According to r²SCAN with semicore states, a Zn atom (bonded to 4 O at 1.92 to 2.02 Å) in non-crystalline InGaZnO₄ (pristine structure from quench run 8) (remark: such values missed their lab check; a learned potential made the glass) has a ⁶⁷Zn NMR quadrupolar coupling parameter C_Q of 19.0 MHz.